First-principles data

r2SCAN+rVV10 gives an orthorhombic (Pca2_1) Hf0.5Zr0.5O2(001) ferroelectric capacitor with O-terminated IrO2(100) electrodes at zero bias (8 cation planes thick, ordered alloy, rutile IrO2 strained to fit the film, abrupt single-domain model, polarization counted from cubic fluorite, with 1/2 N added for each outermost cation at its top interface) (remark: not checked against measurements; an electrode reconstructed; such voltages were far off in lab checks, mostly with the wrong sign) a built-in bias from the top-minus-bottom electron barrier difference at zero electric displacement of 0.40 V.